formula	case	functional	remark	result
interstitial oxygen in low-density amorphous InGaZnO4 (4.75 g/cm³)	at a site where it rests at charge 0 as a peroxide ion, with O bonded to Ga at 1.86 Å, and O bonded to Zn at 1.97 Å, In at 2.14 Å	r2SCAN meta-GGA	a learned potential made the glass; not checked against measurements, and a related check on crystals missed; a single hole may be bound too weakly; one site in one model	U_eff -0.17 eV
near-interfacial H_i defect in an a-HfO2/a-In2O3 stack	6.8 Å into the amorphous In2O3 from interface 2, bonded to 1 O at charge +1, bonded to 2 In at charge -1	r2SCAN meta-GGA	one site in one model; not converged with the cell's size; its depth differs with its charge; the same calculation in HSE06 missed its lab check	effective electron correlation energy, U_eff, of the defect in charge state 0 -4.04 eV
interstitial H near Si3N4-covered polar faces of GaN	5.4 Å into the GaN from interface 2, the N face, (000-1), of GaN against Si3N4, bonded to 1 Ga + 1 N at charge +1, bonded to 3 Ga at charge -1	HSE06 hybrid DFT	one site in one model; the H stays a proton, with its electrons on the stack's own atoms; this method missed its lab check	effective electron correlation energy, U_eff, of the defect in charge state 0 -1.63 eV
(O2)_i in amorphous In–Ga–Zn–O (In:Ga:Zn = 3:2:1)	at a site beside a void where it rests at charge 0 as a triplet O2 molecule, with O bonded to In at 2.63 Å, and O bonded to no metal	r2SCAN meta-GGA	a learned potential made the glass; not checked against measurements, and a related check on crystals missed; one site in one model	U_eff 0.67 eV
a C vacancy near the interface of SiO2 on 4H-SiC(1-100)	5.6 Å into the 4H-SiC from interface 1, at a site bonded to 4 Si	HSE06 hybrid DFT	one site in one model; this method missed its lab check	effective electron correlation energy, U_eff, of the defect in charge state +1 0.19 eV; effective electron correlation energy, U_eff, of the defect in charge state 0 0.98 eV
oxygen vacancy near the interface of (0001)-oriented GaN with Al2O3	3.2 Å into the amorphous Al2O3 from interface 2, the N face, (000-1), of GaN against Al2O3, at a site bonded to 3 Al	r2SCAN meta-GGA	one site in one model; includes a wider rearrangement of the stack; not converged with the cell's size; a lower structure may be missing; the same calculation in HSE06 missed its lab check	effective electron correlation energy, U_eff, of the defect in charge state +1 0.51 eV
vacant O site near the boundary between non-crystalline Al2O3 and non-crystalline InGaZn4O7	3.7 Å into the amorphous InGaZn4O7 from interface 1, at a site bonded to 1 In + 3 Zn	HSE06 hybrid DFT	one site in one model; not converged with the cell's size; a lower structure may be missing; this method missed its lab check	effective electron correlation energy, U_eff, of the defect in charge state +1 -0.87 eV
self-trapped holes (a peroxide at charge +2) in amorphous In-Ga-Zn oxide (In:Ga:Zn = 5:1:3)	on atoms within a few Å of an O site at the top of the valence band, originally bonded to Zn at 1.98 Å, Ga at 1.99 Å, Zn at 2.16 Å, In at 2.16 Å	HSE06 hybrid DFT	a learned potential made the glass; not checked against measurements, and a related check on crystals missed; a single hole may be bound too weakly; one site in one model	U_eff -0.92 eV
interstitial hydrogen near the interface between GeO2 and Ge(001)	3.7 Å into the amorphous GeO2 from interface 1, bonded to 1 O at charge +1, bonded to 1 O at charge -1	HISS	one site in one model; the H stays a proton, with its electrons on the stack's own atoms; the same calculation in HSE06 missed its lab check	effective electron correlation energy, U_eff, of the defect in charge state 0 0.15 eV
an interstitial O2 molecule in amorphous In-Ga-Zn oxide (In:Ga:Zn = 1:1:4)	mean over sites beside voids	HSE06 (relaxed in HSE06)	a learned potential made the glass; not checked against measurements, and a related check on crystals missed	U_eff 0.49 eV
regular Si-Si bond near the SiO2/Si(001) interface (model 2)	1.9 Å into the Si from interface 1, at a site bonded to 2 O + 2 Si	TASK	one site in one model; the same calculation in HSE06 missed its lab check	effective electron correlation energy, U_eff, of the defect in charge state +1 -1.42 eV
N_O in a-Ga2O3	at an O site originally bonded to Ga at 1.86 Å, Ga at 1.94 Å, Ga at 2.05 Å, Ga at 2.08 Å	HSE06 (relaxed in HSE06)	a learned potential made the glass; not checked against measurements, and a related check on crystals missed; one site in one model	U_eff -0.54 eV